First-principles data

At the LDA level, ordered MgAu$_2$Se$_{2.5}$S$_{1.5}$ in P1 (remark: doubtful: it includes the strain energy of another functional's geometry) shows a mixing enthalpy with respect to I41/a MgAu$_2$Se$_4$ and I41/a MgAu$_2$S$_4$ of 4.344 meV/atom.

At the optPBE-vdW level, ordered MgAu$_2$Se$_{1.5}$S$_{2.5}$ in P1 (remark: doubtful: it includes the strain energy of another functional's geometry) shows a mixing enthalpy with respect to I41/a MgAu$_2$Se$_4$ and I41/a MgAu$_2$S$_4$ of 2.727 meV/atom.